DFT results

| formula | case | theory | mean cobalt–amine nitrogen bond length [Å] | d_avg(Co–OH₂) [Å] | H-bond count with outer waters (solute as donor) | count of accepted hydrogen bonds from outer-sphere water |
|---|---|---|---|---|---|---|
| aqueous [Co(C2H8N2)2(H2O)2]³⁺ | octahedral, singlet, ligand bound by 4 amine N; ligand, in any protonation state: ethylenediamine | B3LYP-D4/C-PCM with 12 explicit outer waters | 1.958 | 1.948 | 7 | 0.00 |